Calculated properties

LaY3Ni4 [#8] by r²SCAN => cell volume per atom 20.6 Å3/atom